Calculated properties

At the r2SCAN+rVV10 level, the reaction MoO2Cl2 → MoO2Cl* + Cl* on clean Ir(111) (1.02 nm² supercell) shows a QTAIM charge of the reacting Ir atom at the transition state of -0.30 e, a QTAIM charge of the reacting Mo atom at the transition state of 2.07 e and a QTAIM charge of the reacting Cl atom at the transition state of -0.42 e.